- SnSSe (Imma), (110) facet, 10.6-Å-thick slab: HSE06@PBE electron affinity χ 5.02 eV
- Al3As2Sb (I-4m2): PBEsol+D3(BJ) me* 0.33 m0
- Rb4Al3GaO8 (P-4m2): DFT-PBEsol formation energy from the elements -2.38 eV atom⁻¹
- wurtzite silver bromide, (11-20) facet, 17.4-Å-thick slab: PBE0+D3(BJ) ionization energy 7.34 eV; vs lab value: AgBr (Fm-3m): ionisation energy 6 eV (p-type)
- InAlSb2 (R3m), neutral Al-on-In antisite, 28-atom cell, from the pure elements: r2SCAN+rVV10 (remark: doubtful: it includes the strain energy of another functional's geometry) formation energy -0.11 eV
- FeNiAs4 (R-3m), Ru substituting for Fe, 1 in 4: DFT (LDA) electronic DOS in a window of about ±0.4 eV centered on the Fermi energy 0.562 states/eV per atom
- PdCuGe4 (R-3m): r2SCAN+rVV10 formation energy from the elements 0.02 eV atom⁻¹
- NaH4PO5 (P21/m): SCAN (remark: doubtful: it includes the strain energy of another functional's geometry) formation energy from the elements -1.74 eV atom⁻¹; vs lab value: NaH4PO5 (Pna21): formation enthalpy -438.1 kcal/mol (298 K)
- MgZnSiO4 (I212121): MACE-MPA-0+D3(BJ) (machine-learned potential) θD from elastic constants 472.3 K
- Si4CGe3 (Cm), neutral copper interstitial defect (Cu_{i}), supercell of 32 atoms: DFT-r2SCAN (remark: doubtful) electronic DOS in a window of about ±0.4 eV centered on the Fermi energy 0.114 states/eV per atom
- GeSb2Se4 (R3m), nanosheet, 1 ML: DFT (LDA) (remark: doubtful: the gap is so narrow that the bands may be crossed or inverted) theoretical minimum vertical band gap 0.401 eV
- GaBAl10N12 (P1): DFT-PBE mean atomic volume 10.3 Å^3/atom